Calculated properties

[r2SCAN] Hf4SnC2Bi (space group P-6m2): interband ε2 (3 eV) = 12, interband ε2 (5 eV) = 12
[r2SCAN] Sr2Cu4Ga3Sn (space group P-4m2): interband ε2 (0.5 eV) = 81, interband ε2 (0.75 eV) = 55, interband ε2 (1 eV) = 28, interband ε2 (1.25 eV) = 26, interband ε2 (1.5 eV) = 33, interband ε2 (2 eV) = 13
[r2SCAN] Ni6Ge2Si (space group P-62m): interband ε2 (3 eV) = 12, interband ε2 (5 eV) = 10
[r2SCAN] Mg4RhAu3 (space group P4/mmm): interband ε2 (3 eV) = 5.7, interband ε2 (5 eV) = 2.6